Simulation summary

At the hybrid DFT (HSE06) level, a (311) film of Ag (about 10 Å thick, with Pd for the outermost Ag) (remark: doubtful) shows a vacuum work function of 4.64 eV.

At the DFT (PBEsol) level, YScTe(100) surface (P4/nmm) (thickness t = 6.3 Å) shows a vacuum work function of 3.37 eV.

According to HISS, Ca2PdCuAl4(010) surface (Amm2) (thickness t = 6.2 Å) has a vacuum work function of 3.55 eV.

According to DFT (LDA), Sc3ZnAl3Ge2(10-10) surface (P-62m) (thickness t = 17.6 Å) has a vacuum work function of 3.60 eV.

According to DFT (r2SCAN), a (100) film of FePtNi (about 8 Å thick (on the ordered crystal's own axes), with Mn for the outermost Fe) has a vacuum work function of 4.87 eV.

At the mBEEF level, cobalt phosphosulfide(010) surface (Pmn21) (thickness t = 4.4 Å) shows a vacuum work function of 5.40 eV.

At the hybrid DFT (HSE06) level, the (010) surface of PdAuBi4 (P21/c) (10.2 Å film) shows a vacuum work function of 4.09 eV.

At the LDA+SOC level, MnPt2Cu6(100) surface (C2/m) (thickness t = 5.3 Å) (remark: not the ground state) shows a vacuum work function of 4.65 eV.

According to HSE12, a (001) film of Pt6Cu5Sb (about 12 Å thick (on the ordered crystal's own axes), with Au for the outermost Cu) has a vacuum work function of 5.42 eV.

According to DFT (PBEsol), Nb3Ga2C(001) surface (P4132) (thickness t = 8.8 Å) has a vacuum work function of 3.97 eV.

According to DFT (r2SCAN), YScRhPt(110) surface (P4mm) (thickness t = 11.7 Å) has a vacuum work function of 3.63 eV.

According to r2SCAN+D3(BJ)-ATM+SOC, Ag9Cu(110) surface (P4/m) (thickness t = 9.0 Å) has a vacuum work function of 4.18 eV.

At the r2SCAN+SOC level, MoPd2Au2(10-10) surface (P-3m1) (thickness t = 9.7 Å) shows a vacuum work function of 4.79 eV.

At the DFT (r2SCAN) level, the (010) surface of BaCu2Al (Pmmn) (3.5 Å film) shows a vacuum work function of 3.61 eV.

According to HSE06+D3(BJ), a nanosheet of PtTa2Se6 (C2/m) (2 ML) (remark: doubtful) has a vacuum work function of 5.13 eV.

According to DFT (PBEsol), HfZr3N4(110) surface (P4/mmm) (thickness t = 4.5 Å) has a vacuum work function of 2.81 eV.

At the hybrid DFT (HSE06) level, manganese aluminum(110) surface (Pm-3m) (thickness t = 18.5 Å) shows a vacuum work function of 4.23 eV.

At the EV93 level, Sc2In3GaN6(100) surface (C2/m) (thickness t = 9.6 Å) (remark: doubtful) shows a vacuum work function of 3.50 eV.

At the DFT (PBEsol) level, Mg4Pt2PdAg(11-20) surface (R-3m) (thickness t = 4.5 Å) shows a vacuum work function of 3.83 eV.

At the DFT (PBEsol) level, the (010) surface of Cr4Ni (Fmmm) (5.8 Å film) (remark: doubtful) shows a vacuum work function of 4.94 eV.

At the rev-vdW-DF2 level, the (110) surface of CaY2Ru (P4/mmm) (9.6 Å film) shows a vacuum work function of 3.20 eV.

At the HISS level, Mg2ZrRh(100) surface (I4/mmm) (thickness t = 6.4 Å) shows a vacuum work function of 3.70 eV.

According to GAM, Hf5ZrRu6(010) surface (Cmmm) (thickness t = 20.5 Å) has a vacuum work function of 4.12 eV.

According to HSE12s+SOC, a (100)-oriented film of La2Ru2Ga2C (~13 Å thick, indexed on the ordered crystal's axes, outermost Ga replaced by Al) has a vacuum work function of 3.65 eV.

At the DFT (PBEsol) level, a (10-10)-oriented film of Zr3O (≈8-Å-thick layer) shows a vacuum work function of 3.16 eV.

According to DFT (r2SCAN), RhAg2Zn5(100) surface (I4/mmm) (thickness t = 3.9 Å) has a vacuum work function of 4.05 eV.

According to DFT (PBEsol), Br at the Se position (BrSe) in a sheet of Ge2SeTe (with 25% bromine and +0.75% equibiaxial strain in the sheet plane) (remark: doubtful) has a vacuum work function of 3.48 eV.

At the DFT (LDA) level, MnPdGa2(110) surface (P4/mmm) (thickness t = 5.9 Å) shows a vacuum work function of 4.76 eV.

At the hybrid DFT (HSE06) level, the (001) surface of CaIrGaAl (C2/m) (14.2 Å film) shows a vacuum work function of 3.86 eV.

According to DFT (PBEsol), TiSi2-type titanium digermanide(001) surface (thickness t = 4.4 Å) has a vacuum work function of 3.87 eV.

At the N12 level, Rh5CoAl4(110) surface (P4/mmm) (thickness t = 6.3 Å) shows a vacuum work function of 4.53 eV.

According to DFT (LDA), YZn2Sn2(001) surface (Cmcm) (thickness t = 6.5 Å) has a vacuum work function of 4.09 eV.